{"formula": "triclinic C₆H₂₀CuNiO₁₆", "sg": "#2", "xc": "r2SCAN+U+rVV10", "K/G": 2.26, "speed of longitudinal sound waves [km/s]": 4.60, "speed of sound (transverse waves) [km/s]": 2.42, "average sound speed v_avg [km/s]": 2.71, "Debye temp. [K]": 401, "minimum lattice thermal conductivity [W m⁻¹ K⁻¹]": 1.3}
{"formula": "tetragonal Mn₅P₄", "sg": "#87", "xc": "r2SCAN meta-GGA", "incompressibility [GPa]": 44}
{"formula": "monoclinic Pb₂PaBr₈", "sg": "#12", "xc": "r2SCAN+rVV10 shifted to the HSE06 gap", "direct absorption onset at α = 1 μm⁻¹ [eV]": 4.16, "calculated E_onset − E_g [eV]": 1.17, "direct absorption onset at α = 10 μm⁻¹ [eV]": 5.50, "α_direct at λ = 589 nm [per μm]": 0.00, "ideal PCE at 0.5 μm absorber thickness (direct transitions only) [%]": 0.5}
{"formula": "Zr6CP2", "sg": "C2/m", "xc": "r2SCAN meta-GGA", "incompressibility [GPa]": 141}
{"formula": "monoclinic PuI₂Br₆", "sg": "#15", "xc": "r2SCAN+rVV10", "volume magnetization μ_0M [T]": 0.14}
{"formula": "monoclinic Sc₄BBrCl₄", "sg": "#12", "xc": "r2SCAN meta-GGA", "ΔE_f [eV per atom]": -1.8}
{"formula": "trigonal NaTlIrF₆", "sg": "#163", "xc": "r2SCAN meta-GGA", "volume magnetization μ_0M [T]": 0.071}
{"formula": "CrTi3Te8", "sg": "R-3m", "xc": "r2SCAN+rVV10", "average volume per atom [Å³/atom]": 28}